Computed values

compound	space group	theory	volume [Å³/atom]
NaAlSe$_{2}$S	Cm	SG4	23.0
Ga$_{4}$PAs$_{3}$	P3m1	BEEF-vdW	23.3
LaAg4	I4/mmm	PET-OMat-S (machine-learned potential)	22.4
VWIrAu	Pmmm	r2SCAN+rVV10	14.7